Computed values

α-cristobalite SiO2(101) slab with single (Q3) silanols at a coverage of 4.9 nm⁻², C atom (in C6H18HfN3OZn; bonded to 3 H and N; one of 6 alike) of the adsorbed product of the step Zn-O-H* + Hf(NMe2)4 → Zn-O-Hf(NMe2)3* + HNMe2 (earlier: ZnMe2 binds at O-H and loses Me as CH4, then H2O replaces the grafted group's Me with OH, releasing CH4), coverage 0.61 × 10¹⁴ cm⁻² | r2SCAN ΔSCF on r2SCAN+rVV10 geometries (remark: not checked against measurements; the product may have lower forms) | C 1s ΔBE (ref.: C bound to 3 H and 1 N in gaseous Hf[N(CH3)2]4) 0.56 eV | initial-state C 1s binding energy shift (vs. C bound to 3 H and N in gaseous TDMAH) 0.95 eV | ΔBE_final-state(C 1s) vs. C bonded to 3 H and N in Hf(NMe2)4(g) -0.39 eV
Si2H6 adsorbed on hydroxylated monoclinic HfO2(-111), with 2.3 terminal OH, 2.3 bridging OH and 2.3 H2O per nm², undissociated, 0.76 molecules/nm² | r2SCAN+rVV10 (remark: some Bader basins are ill defined) | q_ads (Bader, net) 0.03 e
a-Al2O3 (7.2 OH/nm²), pentanenitrile adsorbed, simulation cell cross-section 1.11 nm² | r2SCAN+rVV10 (remark: one patch of a glass that a learned potential made; the slab has a lower form) | dipole moment change per cell upon adsorption (positive end outward = positive) 0.68 e Å | zero-point energy (ZPE) contribution to the adsorption energy 0.04 eV | adsorption entropy from harmonic vibrational frequencies at 250 °C and 1 bar -183 J/(mol K)
a shorted capacitor of tetragonal (P4mm) BaTiO3 (001) between TiC(001) electrodes, 16 cation planes thick, ending in TiO2 below and BaO above, rock-salt TiC strained to fit the film, abrupt single-domain model, polarized toward the top interface | r2SCAN+rVV10 (remark: not checked against measurements; the electrode is strained by up to 8.2%) | zero-field polarization along the film normal for the mid-film geometry 29.9 μC/cm² | electric flux density at the center of the film 29.3 μC/cm² | ε_zz at the film center (relative to bulk at the same in-plane lattice) -0.4 %
Pd adatom on free-standing 1H-TaS2 monolayer with a Ta monovacancy, adatom at its adsorption site, supercell with 47 sheet atoms | rev-vdW-DF2 | work function on the side with the atom 5.82 eV
clean Ir(111), Ru atom (bonded to 6 C, and to 3 Ir of the surface) of intact adsorbed RuCp2, coverage 0.98 × 10¹⁴ cm⁻² | PBEsol ΔSCF on r2SCAN+rVV10 geometries (remark: its lab check passed, but had no case like this; partly dissociated, with a bond stretched by over 18%; its calibration, in a metal, may not carry over; at best metastable, as a reacted form is lower; less sure for a transition metal in a compound) | Fermi-referenced Ru 3d5/2 XPS binding energy calibrated to a single measured peak 279.74 eV
vacuum-separated Hf0.5Zr0.5O2 (111) slab containing 5 cation layers and constructed from the monoclinic structure (space group P21/c), hafnium planes alternating with zirconium planes, each surface carrying 2 NH in place of 2 O per 49 Å² cell | r2SCAN+rVV10 (remark: not checked against measurements) | ⟨M–O⟩ bond length of 3-coordinated surface O atoms 2.16 Å | average q_Bader of surface O bound to 3 cations -1.34 e | ⟨M–O⟩ bond length of 4-coordinated surface O atoms 2.21 Å | average q_Bader of surface O bound to 4 cations -1.34 e
EDA-assisted Si–Si hydrolysis step in aqueous silicon etching (cluster model Si(OH)3-SiH3), 3 additional explicit H₂O, etchant at 1 mol L⁻¹, associative reaction path | LC-ωPBE-D3(BJ)/SMD//B3LYP-D4 (remark: this method missed its lab check) | Gibbs energy change ΔG for forming the prereaction complex from the separated reactants at 25 °C -5.5 kJ/mol | Gibbs free energy of the first transition state (Si-O bond formation and 2 H transfers) relative to the separated reactants at 25 °C 49.5 kJ/mol | Gibbs free energy of the first intermediate (adduct) relative to the separated reactants at 25 °C 37.1 kJ/mol | Gibbs free energy ΔG at 25 °C of the second transition state, in which the Si–Si bond breaks, referenced to infinitely separated reactants 51.8 kJ/mol | relative Gibbs energy ΔG of INT2 (bond cleaved, incoming group bound to the central atom, 25 °C, separated reactants as zero) 12.1 kJ/mol | ΔG(INT3) vs. separated reactants (bond broken, new group on the center, 25 °C) 12.1 kJ/mol
I⁻ + MgI⁺ ion-pair channel of gas-phase MgI2 under electron impact | PBE0-D3(BJ)//ωB97X-D3(BJ) (remark: not checked against measurements) | thermochemical reaction threshold ΔE(0 K) 7.86 eV
OH* → H* + O* on O-precovered Ru(0001) (7.9 O atoms/nm²), cell cross-section 1.02 nm^2 | harmonic transition-state theory on RPBE//rev-vdW-DF2 | 200 °C forward rate constant, log10(k/s⁻¹) -0.3 | 300 °C forward rate constant, log10(k/s⁻¹) 2.0 | 400 °C forward rate constant, log10(k/s⁻¹) 3.6 | 300 °C reverse rate constant per site at unit coverages, log10(k/s⁻¹) 2.8
H interstitial in amorphous InGaZnO4 (cooling rate 270 K/ps), 168-atom cell, configuration 4, Fermi energy at the conduction band edge, ½H2 reference | HSE06 (relaxed in HSE06) (remark: a learned potential made the glass; not checked against measurements) | E_form (q = +1, most stable site) -1.19 eV | defect formation energy at the lowest-energy site (q = -1, only the hydride counted for q = -1) 0.24 eV
isolated system of one neutral nitrogen atom and one neutral aluminum atom, most stable electronic state found within the spin-unrestricted approach | scalar-relativistic r2SCAN (remark: spin-contaminated, so the true ground state's may differ) | N↑ − N↓ at 0.125 Å separation 0.00 | N↑ − N↓ at 1.1 Å separation 0.00 | N↑ − N↓ at 1.2 Å separation 0.00 | N↑ − N↓ at 1.3 Å separation 0.00 | N↑ − N↓ at 1.4 Å separation 0.00
wz-GaN, (0001)-oriented film at -2% epitaxial strain, biaxial, uniform switching through the hexagonal layered (h-BN-type) phase | r²SCAN (remark: the same calculation in r2SCAN+rVV10 missed its lab check; real films switch at far lower fields) | intrinsic coercive field from max. dE/dP along the path, forward switching 52.3 MV/cm | backward-switching intrinsic E_c, from the steepest gradient of the energy–polarization path 52.3 MV/cm
Rh(CO)2(ads) → Rh(CO)(ads) + CO(ads) on mixed-terminated (Al/Rh) RhAl(110) | harmonic transition-state theory on RPBE//rev-vdW-DF2 | 200 °C forward rate constant, log10(k/s⁻¹) 6.7 | 300 °C forward rate constant, log10(k/s⁻¹) 7.8 | 400 °C forward rate constant, log10(k/s⁻¹) 8.6 | 300 °C reverse rate constant per site at unit coverages, log10(k/s⁻¹) 8.6
Ni5Al3 in Cmmm, #65, V_Ni, Ni at 4h, with b > a | RPBE + dilute-defect thermodynamics (remark: not checked against measurements) | effective E_f of the defect in stoichiometric material at low T 0.97 eV
bare Mo(110), F atom (in F3Si; bonded to Si) of reacted SiF4 (split into F3Si (on Mo) and F (on Mo)), coverage 0.89 per nm² | r2SCAN ΔSCF on r2SCAN+rVV10 geometries (remark: its lab check passed, but had no case like this; other products may be lower) | Fermi-referenced F 1s XPS binding energy calibrated to a single measured peak 685.93 eV